{"formula": "foordite (tin niobate)", "xc": "r2SCAN", "thermal expansion at 300 K (a) [ppm/K]": 6.9, "thermal expansion at 300 K (b) [ppm/K]": 1.1, "thermal expansion at 300 K (c) [ppm/K]": 8.9}